DFT results

TPSS run on orthorhombic HfTi2Pt4Sb4 (space group Ama2, #40) (remark: doubtful: it includes the strain energy of another functional's geometry) finished: heat of formation = -0.7 eV atom⁻¹